At the DFT (r2SCAN) level, Ta substituting for Zr in Hf3Zr3FeBi2 (P-62m) (16.7% Ta) shows a length of lattice vector a of 7.843 Å, a unit cell dimension c of 3.621 Å, an average of the 13 shortest interatomic distances from the doping site of 3.234 Å and a relative variation of the volume per atom of -1.506 %.
According to DFT (r2SCAN), a boron-for-silicon substitution (B<sub>Si</sub>) in β-K2SO4-type Ba<sub>2</sub>SiO<sub>4</sub> (sublattice concentration 1/4) has a length of lattice vector a of 7.529 Å, a unit-cell edge length b of 5.781 Å, a unit cell dimension c of 10.11 Å, an average of the 4 shortest interatomic distances from the doping site of 1.485 Å and a relative variation of the volume per atom of -1.716 %.
According to DFT (r2SCAN), Ag substituting for Pt (next to 3 Ca, 4 Pt, 3 Sn and 1 Y) in CaYPt4Sn2 (P-6m2) (1 in 16) has a length of lattice vector a of 4.542 Å, a unit cell dimension c of 9.149 Å, an average of the 11 shortest interatomic distances from the doping site of 3.008 Å and a relative variation of the volume per atom of 0.681 %.
At the r2SCAN+D3(BJ) level, PdNb2S4Se2 (C2/m) shows a length of lattice vector a of 12.14 Å, a unit-cell edge length b of 3.301 Å, a unit cell dimension c of 9.953 Å, a crystallographic density D<sub>x</sub> of 5.304 g/cc, an average nearest-neighbour interatomic distance of 2.425 Å and a conventional unit cell angle β of 114.8 degrees.
At the DFT (r2SCAN) level, a gallium-for-silicon substitution (Ga<sub>Si</sub>) in W<sub>2</sub>Si (I4/mcm, no. 140) (sublattice concentration 1/8) shows a length of lattice vector a of 5.958 Å, a unit cell dimension c of 4.907 Å, an average of the 10 shortest interatomic distances from the doping site of 2.566 Å and a relative variation of the volume per atom of 0.728 %.
According to DFT (r2SCAN), a gallium-for-tin substitution (Ga<sub>Sn</sub>) in NiAuSnSb (P3m1, no. 156) (sublattice concentration 1/9) has a length of lattice vector a of 4.118 Å, a unit cell dimension c of 5.351 Å, an average of the 6 shortest interatomic distances from the doping site of 2.646 Å and a relative variation of the volume per atom of -1.104 %.
At the DFT (r2SCAN) level, In<sub>3</sub>Al<sub>5</sub>P<sub>6</sub>As<sub>2</sub> (Pm, no. 6) shows a length of lattice vector a of 6.966 Å, a unit-cell edge length b of 4.020 Å and a unit cell dimension c of 13.30 Å.
At the DFT (r2SCAN) level, TaNi<sub>7</sub>As<sub>2</sub> (I4/mmm, no. 139) shows a length of lattice vector a of 3.668 Å and a unit cell dimension c of 19.02 Å.
At the DFT (r2SCAN) level, P substituting for C in Ti2C (Fd-3m) (12.5% P) shows a length of lattice vector a of 8.732 Å, an average of the 6 shortest interatomic distances from the doping site of 2.322 Å and a relative variation of the volume per atom of 3.897 %.
According to DFT (r2SCAN), a nickel-for-germanium substitution (Ni<sub>Ge</sub>) in β-Ge<sub>3</sub>N<sub>4</sub> (P6<sub>3</sub>/m, no. 176) (4.17% Ni-doped) has a length of lattice vector a of 8.052 Å, a unit cell dimension c of 3.082 Å, an average of the 4 shortest interatomic distances from the doping site of 1.863 Å and a relative variation of the volume per atom of 0.333 %.
At the r2SCAN+D3(BJ) level, a germanium-for-gallium substitution (Ge<sub>Ga</sub>) (site 3 of 4) in Ga<sub>4</sub>TeSe<sub>3</sub> (Pmn2<sub>1</sub>, no. 31) (sublattice concentration 1/16) shows a length of lattice vector a of 3.863 Å, a unit cell dimension c of 6.649 Å, an average of the 4 shortest interatomic distances from the doping site of 2.548 Å and a relative variation of the volume per atom of 0.552 %.
According to hybrid DFT (HSE06), a phosphorus-for-oxygen substitution (P<sub>O</sub>) in BaB<sub>2</sub>GeO<sub>6</sub> (R-3, no. 148) (sublattice concentration 1/24) has a length of lattice vector a of 4.899 Å, a unit cell dimension c of 17.71 Å, an avg. dopant–NN distance of 1.885 Å and a relative variation of the volume per atom of 3.916 %.
At the DFT (r2SCAN) level, Li substituting for Mg (next to 12 Mg) in Mg7Sb (Fm-3m) (1 in 28) shows a length of lattice vector a of 8.952 Å, an average of the 12 shortest interatomic distances from the doping site of 3.146 Å and a relative variation of the volume per atom of -0.360 %.
At the DFT (r2SCAN) level, a silver-for-palladium substitution (Ag<sub>Pd</sub>) (11-fold site) in VPd<sub>5</sub>As (P4/mmm, no. 123) (sublattice concentration 1/20) shows a length of lattice vector a of 3.960 Å, a unit cell dimension c of 6.983 Å, an average of the 11 shortest interatomic distances from the doping site of 2.791 Å and a relative variation of the volume per atom of 0.919 %.
At the DFT (r2SCAN) level, SrMg<sub>4</sub>La<sub>5</sub> (P4/mmm, no. 123) shows a length of lattice vector a of 4.017 Å and a unit cell dimension c of 21.41 Å.
According to DFT-PBEsol, Ga substituting for Si in Fe2Si (P-3m1) (1 in 12) has a length of lattice vector a of 3.892 Å, a unit cell dimension c of 4.783 Å, an average of the 8 shortest interatomic distances from the doping site of 2.431 Å and a relative variation of the volume per atom of 0.609 %.
According to DFT (r2SCAN), scandium on a lattice site (Sc<sub>Ir</sub>) in Ir (I4/mmm, no. 139) (sublattice concentration 1/36) has a length of lattice vector a of 2.725 Å, a unit cell dimension c of 3.851 Å, an average of the 12 shortest interatomic distances from the doping site of 2.746 Å and a relative variation of the volume per atom of 0.624 %.
According to hybrid DFT (HSE06), FrHO (Cmc2<sub>1</sub>, no. 36) has a length of lattice vector a of 4.498 Å, a unit-cell edge length b of 12.08 Å, a unit cell dimension c of 4.630 Å, a crystallographic density D<sub>x</sub> of 6.338 g/cc, an average nearest-neighbour interatomic distance of 1.676 Å and an average distance between Fr and its 11 nearest neighbours of 3.296 Å.
According to r2SCAN+D3(BJ), GeBiTe3 (P-31m) has a length of lattice vector a of 7.362 Å and a unit cell dimension c of 7.442 Å.
According to DFT-PBEsol, a niobium-for-iridium substitution (Nb<sub>Ir</sub>) in CrIr<sub>3</sub> (Pm-3m, no. 221) (16.7% Nb-doped) has a length of lattice vector a of 3.808 Å, an average of the 12 shortest interatomic distances from the doping site of 2.693 Å and a relative variation of the volume per atom of 2.552 %.
At the r2SCAN+D3(BJ) level, a lutetium-for-scandium substitution (Lu<sub>Sc</sub>) in ScHCl (R-3m, no. 166) (sublattice concentration 1/8) shows a length of lattice vector a of 3.487 Å, a unit cell dimension c of 26.40 Å, an average of the 4 shortest interatomic distances from the doping site of 2.107 Å and a relative variation of the volume per atom of 1.422 %.
At the r2SCAN+D3(BJ) level, an antimony-for-tungsten substitution (Sb<sub>W</sub>) (site 2 of 4) in W<sub>2</sub>STe<sub>3</sub> (Pm, no. 6) (12.5% Sb-doped) shows a length of lattice vector a of 6.161 Å, a unit-cell edge length b of 3.461 Å, a unit cell dimension c of 14.28 Å, an average of the 2 shortest interatomic distances from the doping site of 2.524 Å and a relative variation of the volume per atom of 2.631 %.
According to DFT (r2SCAN), Si substituting for V in D022 VAl3 (I4/mmm) (1 in 9) has a length of lattice vector a of 3.778 Å, a unit cell dimension c of 8.188 Å, an average of the 12 shortest interatomic distances from the doping site of 2.775 Å and a relative variation of the volume per atom of 1.170 %.
According to DFT (r2SCAN), MgMo<sub>2</sub>Si<sub>2</sub> (P4/mbm, no. 127) has a length of lattice vector a of 6.607 Å and a unit cell dimension c of 3.323 Å.